r2SCAN meta-GGA predicts that lithium nickel antimonide (LiNiSb) (F-43m) has a formation energy per atom of -0.4 eV/atom. r2SCAN meta-GGA gives the Sr-Sc-Pt compound SrSc<sub>2</sub>Pt<sub>3</sub> (P4/mmm) a formation energy per atom of -1.2 eV/atom.